Computed values

GW (G₀W₀@PBE) gives cubic indium phosphide in F4̄3m a theoretical E_g (direct) of 0.925 eV. As measured, it has a band gap of 1.35 eV (sphalerite, at Γ).